We ran PBEsol on rhombohedral Mn₂Cd₃Te₅ (R3̄m) (FM spin arrangement) and found that its density of states within about 0.4 eV of the Fermi level is 0.440 states/eV per atom, its spin polarisation near the Fermi level is 1.39 % and its largest spin moment on one atom is 4.025 μB.
When trigonal AlInSeTe (P3m1) (biaxially strained by -0.8% in the (0001) plane) is calculated with rev-vdW-DF2, the lattice constant a is 4.023 Å, the lattice constant c is 17.20 Å, the density is 4.798 g/cm³, the mean distance to the nearest neighbour is 2.656 Å, the shortest distance from Se to its first shell of neighbours is 2.551 Å and the longest distance from Se to its first shell of neighbours is 2.670 Å.
When MgZn2S2Se (P3m1) is calculated with LAK, the electron effective mass is 0.22 electron masses.
When a sheet of W2VS4Se2 is calculated with RPBE, the formation energy is -0.71 eV per atom.